Simulation summary

Within PBEsol+DMFT, a 2D sheet of orthorhombic vanadium sulfide VS2 (No. 64) (4-layer slab) is found to have a calculated band gap of 0.00 eV.
Within HSE06 hybrid DFT, a neutral Si-on-Sn antisite (site 1 of 2) in SnSi6 (Cm) (42-atom cell, Sn-rich) (remark: doubtful: it includes the strain energy of another functional's geometry) is found to have a defect formation energy of -0.89 eV.